DFT results

amorphous In-Ga oxide (In:Ga = 2:1), O atom (bonded to 3 In; 3.24 Å from the defect) at an O vacancy (charge +2; the missing O was bonded to 4 In; nearest metals In at 1.8 Å, In at 2.3 Å, In at 2.5 Å, In at 2.8 Å and Ga at 3.5 Å) by HSE06 on r2SCAN geometries (remark: such values missed their lab check; a learned potential made the glass; includes a lasting rearrangement of the glass) -> ¹⁷O quadrupole coupling constant (C_Q) 5.83 MHz